SiAsS [#2], nanosheet, layer count 4 / MACE-MPA-0+D3(BJ) (machine-learned potential) / cleavage energy E$_{cl}$: 0.29 J m⁻²
MnAsS$_4$ [#12], nanosheet, layer count 2 / r2SCAN+rVV10 / cleavage energy E$_{cl}$: 0.33 J m⁻²
SnPt3S4Se4 [Cm], sheet, 2 layers / rVV10 / cleavage energy E$_{cl}$: 0.43 J m⁻²
Ag$_2$MoBr$_6$ [#148], nanosheet, thickness 1 layer / rVV10 / cleavage energy E$_{cl}$: 0.32 J m⁻²
Bi2Sb4Se3Te6 [Cm], sheet, 2 layers / PET-MAD-S 1.6+D3(BJ) (machine-learned potential) / cleavage energy E$_{cl}$: 0.35 J m⁻²
Zr$_4$S$_7$Se [#8], nanosheet, layer count 2 / LDA / cleavage energy E$_{cl}$: 0.32 J m⁻²
MnS6F2 [C2/m], sheet, 1 layer / rVV10 (remark: not the ground state) / cleavage energy E$_{cl}$: 0.45 J m⁻²
Bi2PoSe2 [R3m], sheet, 1 layer / r2SCAN+D3(BJ) / cleavage energy E$_{cl}$: 0.41 J m⁻²
ScSCl [#59], nanosheet, thickness 1 layer / HSE06+D3 / cleavage energy E$_{cl}$: 0.18 J m⁻²
CoO$_8$Cl$_2$ [#148], nanosheet, layer count 2 / rVV10 / cleavage energy E$_{cl}$: 0.23 J m⁻²
HfMoSn$_2$Se$_8$ [#12], nanosheet, thickness 1 layer / r2SCAN+rVV10 (remark: not the ground state) / cleavage energy E$_{cl}$: 0.31 J m⁻²
BiSbSe$_3$ [#31], nanosheet, thickness 1 layer / LDA / cleavage energy E$_{cl}$: 0.37 J m⁻²
Hf2ZrTaS8 [C2/m], sheet, 2 layers / rVV10 / cleavage energy E$_{cl}$: 0.42 J m⁻²
BiIn$_2$Sb$_3$Te$_9$ [#8], nanosheet, thickness 1 layer / rVV10 / cleavage energy E$_{cl}$: 0.44 J m⁻²
MgGa2Te4 [R-3m], sheet, 2 layers / HSE06+D3 / cleavage energy E$_{cl}$: 0.18 J m⁻²
ZrTi3Te8 [R-3m], sheet, 3 layers / r2SCAN+D3(BJ) / cleavage energy E$_{cl}$: 0.39 J m⁻²
gray arsenic [#166], nanosheet, thickness 1 layer / rVV10 / cleavage energy E$_{cl}$: 0.46 J m⁻²
Sb2STe2 [Pm], sheet, 1 layer / rVV10 / cleavage energy E$_{cl}$: 0.41 J m⁻²
NbPtS$_2$Se$_2$ [#6], nanosheet, layer count 2 / r2SCAN+D3(BJ) / cleavage energy E$_{cl}$: 0.48 J m⁻²
HBiSe$_2$O$_6$ [#9], nanosheet, layer count 2 / rVV10 / cleavage energy E$_{cl}$: 0.43 J m⁻²
CdClI [#11], nanosheet, thickness 1 layer / PET-OMAD-S+D3(BJ) (machine-learned potential) / cleavage energy E$_{cl}$: 0.29 J m⁻²
HfTi$_2$Se$_6$ [#162], nanosheet, layer count 2 / r2SCAN+D3(BJ) / cleavage energy E$_{cl}$: 0.41 J m⁻²
Ga2TeS [P63mc], sheet, 2 layers / LDA / cleavage energy E$_{cl}$: 0.17 J m⁻²
Hf$_2$SnSe$_5$Te [#8], nanosheet, layer count 2 / HSE06+D3 / cleavage energy E$_{cl}$: 0.23 J m⁻²